Sn3Se3S in P21/m by r²SCAN+rVV10 -> shear modulus 19 GPa, Young's modulus 47 GPa
Pb2SbI (0001) in R-3m by r2SCAN meta-GGA (remark: on the Pb side of (0001), next to Pb and Sb) -> barrier to splitting gaseous H2 in r2SCAN 1.721 eV, transition-state energy for splitting H2 in r2SCAN 1.72 eV